HSE06 run on monoclinic HfO2 (space group P21/c), Sr on Hf's site next to interstitial Cu, in its lowest form at each charge (remark: the supercell may bias an open shell's anisotropy; not checked against measurements) finished: thermodynamic transition level ε(0/-1) relative to the valence band maximum at a hydrostatic volumetric strain of -1.5% = 2.880 eV, thermodynamic transition level ε(0/-1) relative to the valence band maximum at a hydrostatic volumetric strain of +1.5% = 2.986 eV, CTL (0/-1) referenced to the valence band edge, -2% in-plane biaxial strain on (001) = 2.992 eV, CTL (0/-1) referenced to the valence band edge, +2% in-plane biaxial strain on (001) = 2.894 eV, Fermi level above EV at which the stable charge state changes between 0 and -1, at -1% strain under uniaxial stress along [100] = 2.891 eV, Fermi level above EV at which the stable charge state changes between 0 and -1, at +1% strain under uniaxial stress along [100] = 2.979 eV